Computed values

Formula & Symmetry & System & Functional & Remark & Result \\
\hline
intermetallic TiMoNiAl & No. 216 & - & SOGGA11 & - & atomic volume 15 Å3/atom \\
Mg2Zn2SeTe3 & P-4m2 & - & r2SCAN+SOC & - & atomic volume 29 Å3/atom \\
intermetallic CaMgAgGa & No. 216 & - & GGA-PBEsol & - & density of states N(E) averaged over approximately E_F ± 0.2 eV 0.471 states/eV per atom; mean Fermi velocity ⟨v_F⟩ 7.406 10⁵ m/s; VRH shear modulus G 21.78 GPa; VRH-averaged elastic modulus E 57.29 GPa; C11 68.25 GPa; C12 43.33 GPa \\
K₂HSeI & No. 11 & - & GGA-PBEsol & - & bulk modulus K 13 GPa \\
InGaS3 & Cmc21 & -3% uniaxial strain along [100] & r2SCAN+D3(BJ)-ATM & - & atomic volume 22 Å3/atom \\
Zr₃AgAl₃Si₂ (zirconium silver aluminum silicide) & No. 189 & - & HSE & - & theoretical VBM–CBM gap 0.0 eV \\
intermetallic LaAg₄In₂ & No. 139 & - & r²SCAN & - & crystal density 8.887 g/cm3; mean nearest-neighbour distance 2.853 Å; unit-cell parameter a 7.215 Å; c-axis lattice parameter 5.743 Å; mean distance d_avg of the 9 nearest atoms from the Ag site 2.982 Å \\
LaRu₂SiAs & No. 107 & - & PBEsol+DMFT & - & largest long-lived d-shell local moment in the paramagnetic state 0.000 μ_B; maximum short-time (τ = 0) d-shell moment 1.448 μ_B; effective mass enhancement 1.076 \\
intermetallic TiTaMo₄ & No. 65 & - & r²SCAN & - & density of states N(E) averaged over approximately E_F ± 0.2 eV 0.555 states/eV per atom; ħω_p (directional average) 6.418 eV; mean ρ_0 × λ over crystal directions 8.579 10⁻¹⁶ Ω m² \\
In₄AlP₄As & No. 119 & at a pressure of 1 GPa & r²SCAN & without LO-TO splitting & highest Γ-point phonon frequency 413 cm-1 \\
CaMg3Sb2N6 & P1 & - & r²SCAN & - & crystal density 4.253 g/cm3; mean nearest-neighbour distance 2.024 Å; unit-cell parameter a 5.376 Å; b-axis lattice constant 6.065 Å; c-axis lattice parameter 6.079 Å; mean distance d_avg of the 4 nearest atoms from the Sb site 1.997 Å \\
In₂B₂NSb₃ & No. 156 & - & LAK & - & density of states N(E) averaged over approximately E_F ± 0.2 eV 0.187 states/eV per atom \\
Sc4GaN5 & Immm & - & r²SCAN & - & theoretical direct band gap 1.236 eV \\
MoSbBi & I4/mmm & at 2 GPa & rVV10 & - & unit-cell parameter a 3.268 Å; c-axis lattice parameter 28.61 Å; crystal density 9.273 g/cm3; mean nearest-neighbour distance 2.912 Å; shortest Bi–neighbor distance in the first coordination shell 3.100 Å; d_max from Bi to its first coordination shell 3.268 Å \\
Mg₃BeTe₄ (magnesium beryllium telluride) & No. 215 & - & GGA-PBEsol & - & static relative permittivity 8 \\
EuPdGe₃ (europium palladium germanide) & No. 107 & - & SevenNet-l3i5 (machine-learned potential) & without LO-TO splitting & highest Γ-point phonon frequency 210 cm-1 \\